First-principles data

Formula  Symmetry  Functional  CIE L*  a* value  Yellowness (b*)  CIE 1976 a,b chroma
tetragonal Nb3Ir2Pd  P4/mmm  r²SCAN  81  -2  1  3
cubic MnRuRhSi  F-43m  r²SCAN  75  3  0.00  3
monoclinic Ca2Au2InGa3  Cm  r²SCAN  80  1  -2  2
trigonal SrIn2Ge2  P-3m1  r²SCAN  77  1  -6  7